orthorhombic NbW2MoSi8 (space group Cmmm), under biaxial strain of +3% in the (100) plane, other dimensions fixed | GGA-PBEsol (remark: doubtful: the average over energy may be far from the value at the Fermi level itself, and can even change the other way) | electronic density of states near the Fermi level (within about 0.4 eV): 0.254 states/eV per atom
trigonal PbVCO (space group P3m1) | GGA-PBE | density of states at the Fermi level: 0.180 states/eV per atom | average electron speed at the Fermi level: 5.593 10⁵ m/s